## O dangling bond (backed by one Si) with added H near the interface of SiO2 on Si(111), at a depth of 4.2 Å in amorphous SiO2 from interface 1
HSE06 results
remark: one site in one model; the defect moves or rebonds away from this site; its rebonding leaves an atom further out short of a bond; a lower structure may be missing; this method missed its lab check
energy change on passivation, with atoms exchanged with H2 molecules and the Fermi level at the centre of the silicon band gap (negative if energy is released): -0.47 eV

## interstitial C near the interface of SiO2 on 4H-SiC(1-100), 1.2 Å into the amorphous SiO2 from interface 2, bonded to 1 C + 3 Si at charge +2, bonded to 4 Si at charge -2
HSE06 results
remark: one site in one model; the defect moves or rebonds away from this site; this method missed its lab check
A_iso(C-13) at the site of maximum spin density, q = +1: 79.0 MHz